Computed values

Q: What does r2SCAN meta-GGA give for BiCuO4 (bismuth copper oxide) [Cmmm, No. 65] (-0.5% biaxial strain in the (001) plane)?
A: The volume is 12 Å³/atom.

Task: estimate the DFT-LDA result for V3Cr4W5 intermetallic [Imm2, No. 44] (remark: doubtful: it includes the strain energy of another functional's geometry).
Answer: formation energy 0.0 eV/atom